Computed values

We ran HSE06 on B on Si's site next to C on Si's site in α-quartz SiO2 (P3221) (in its lowest form at each charge) (remark: the supercell may bias an open shell's anisotropy; not checked against measurements) and found that its slope of the formation energy with tensile biaxial strain in the (001) plane (charge 0) is 67 meV/%, its slope of the formation energy with tensile strain under uniaxial stress along [100] (charge 0, minimum over orientations) is -5 meV/% and its slope of the formation energy with tensile strain under uniaxial stress along [100] (charge 0, maximum over orientations) is 77 meV/%.
We ran DD-r2SCAN on C on O's site next to N on O's site in HfZrO4 (Pc) (an ordered alloy, in its lowest form at each charge) (remark: the supercell may bias an open shell's anisotropy; not checked against measurements) and found that its slope of the formation energy with tensile biaxial strain in the (001) plane (charge 0) is -335 meV/% and its slope of the formation energy with tensile strain under uniaxial stress along [100] (charge 0) is -129 meV/%.
We ran HSE06 on the Al_In–N_O pair in bixbyite indium oxide (Ia-3, No. 206) (lowest formation energy configuration for each q) (remark: the supercell may bias an open shell's anisotropy; not checked against measurements) and found that its slope of the formation energy with tensile biaxial strain in the (001) plane (charge 0, minimum over orientations) is 78 meV/%, its slope of the formation energy with tensile biaxial strain in the (001) plane (charge 0, maximum over orientations) is 128 meV/%, its slope of the formation energy with tensile strain under uniaxial stress along [110] (charge 0, minimum over orientations) is 22 meV/% and its slope of the formation energy with tensile strain under uniaxial stress along [110] (charge 0, maximum over orientations) is 54 meV/%.
We ran r2SCAN on Al on La's site next to a vacancy of O in hexagonal La2O3 (P-3m1) (in its lowest form at each charge) (remark: the supercell may bias an open shell's anisotropy; not checked against measurements) and found that its slope of the formation energy with tensile biaxial strain in the (001) plane (charge +1, Fermi level at the valence band top) is 222 meV/%, its slope of the formation energy with tensile strain under uniaxial stress along [100] (charge +1, Fermi level at the valence band top, minimum over orientations) is -1 meV/% and its slope of the formation energy with tensile strain under uniaxial stress along [100] (charge +1, Fermi level at the valence band top, maximum over orientations) is 64 meV/%.
When the Li_Ga–V_O pair in β-gallium oxide (C2/m, No. 12) (lowest formation energy configuration for each q) is calculated with HSE06 (remark: the supercell may bias an open shell's anisotropy; not checked against measurements), the slope of the formation energy with tensile biaxial strain in the (001) plane (charge +1, Fermi level at the valence band top) is -79 meV/% and the slope of the formation energy with tensile strain under uniaxial stress along [100] (charge +1, Fermi level at the valence band top) is -3 meV/%.
We ran HSE06 on a C_O center in α-alumina (R-3c, No. 167) (lowest formation energy configuration for each q) (remark: the supercell may bias an open shell's anisotropy; not checked against measurements) and found that its slope of the formation energy with tensile biaxial strain in the (001) plane (charge -1, Fermi level at the valence band top) is -261 meV/%, its slope of the formation energy with tensile strain under uniaxial stress along [100] (charge -1, Fermi level at the valence band top, minimum over orientations) is -109 meV/% and its slope of the formation energy with tensile strain under uniaxial stress along [100] (charge -1, Fermi level at the valence band top, maximum over orientations) is -83 meV/%.
We ran r2SCAN on Na on Ca's site in CaF2 (Fm-3m) (in its lowest form at each charge) (remark: the supercell may bias an open shell's anisotropy; not checked against measurements) and found that its slope of the formation energy with tensile biaxial strain in the (001) plane (charge +1, Fermi level at the valence band top, minimum over orientations) is -63 meV/%, its slope of the formation energy with tensile biaxial strain in the (001) plane (charge +1, Fermi level at the valence band top, maximum over orientations) is 17 meV/%, its slope of the formation energy with tensile strain under uniaxial stress along [110] (charge +1, Fermi level at the valence band top, minimum over orientations) is -18 meV/% and its slope of the formation energy with tensile strain under uniaxial stress along [110] (charge +1, Fermi level at the valence band top, maximum over orientations) is 5 meV/%.
When the Al_Hf–N_O pair in baddeleyite-type hafnium oxide (lowest formation energy configuration for each q) is calculated with DD-r2SCAN (remark: the supercell may bias an open shell's anisotropy; not checked against measurements), the slope of the formation energy with tensile biaxial strain in the (001) plane (charge +3, Fermi level at the valence band top) is -66 meV/% and the slope of the formation energy with tensile strain under uniaxial stress along [100] (charge +3, Fermi level at the valence band top) is 40 meV/%.
We ran r2SCAN on the N_O–W_In pair in IGZO (P2/m, No. 10) (cation-ordered structure, lowest-energy configuration for each charge state) (remark: the supercell may bias an open shell's anisotropy; not checked against measurements) and found that its slope of the formation energy with tensile biaxial strain in the (001) plane (charge +1, Fermi level at the valence band top) is 128 meV/% and its slope of the formation energy with tensile strain under uniaxial stress along [100] (charge +1, Fermi level at the valence band top) is 43 meV/%.
We ran HSE06 on a V_O center in C-type scandium oxide (lowest formation energy configuration for each q) (remark: the supercell may bias an open shell's anisotropy; not checked against measurements) and found that its slope of the formation energy with tensile biaxial strain in the (001) plane (charge +1, Fermi level at the valence band top, minimum over orientations) is -10 meV/%, its slope of the formation energy with tensile biaxial strain in the (001) plane (charge +1, Fermi level at the valence band top, maximum over orientations) is -6 meV/%, its slope of the formation energy with tensile strain under uniaxial stress along [110] (charge +1, Fermi level at the valence band top, minimum over orientations) is -21 meV/% and its slope of the formation energy with tensile strain under uniaxial stress along [110] (charge +1, Fermi level at the valence band top, maximum over orientations) is 13 meV/%.
When the Li_Mg–V_Mg pair in magnesium oxide (lowest formation energy configuration for each q) is calculated with HSE06 (remark: the supercell may bias an open shell's anisotropy; not checked against measurements), the slope of the formation energy with tensile biaxial strain in the (001) plane (charge 0, minimum over orientations) is -101 meV/%, the slope of the formation energy with tensile biaxial strain in the (001) plane (charge 0, maximum over orientations) is 6 meV/%, the slope of the formation energy with tensile strain under uniaxial stress along [110] (charge 0, minimum over orientations) is -48 meV/% and the slope of the formation energy with tensile strain under uniaxial stress along [110] (charge 0, maximum over orientations) is 46 meV/%.
We ran r2SCAN on a N_O center in cubic yttrium oxide (Ia-3, No. 206) (lowest formation energy configuration for each q) (remark: the supercell may bias an open shell's anisotropy; not checked against measurements) and found that its slope of the formation energy with tensile biaxial strain in the (001) plane (charge +2, Fermi level at the valence band top, minimum over orientations) is -114 meV/%, its slope of the formation energy with tensile biaxial strain in the (001) plane (charge +2, Fermi level at the valence band top, maximum over orientations) is 61 meV/%, its slope of the formation energy with tensile strain under uniaxial stress along [110] (charge +2, Fermi level at the valence band top, minimum over orientations) is -54 meV/% and its slope of the formation energy with tensile strain under uniaxial stress along [110] (charge +2, Fermi level at the valence band top, maximum over orientations) is 53 meV/%.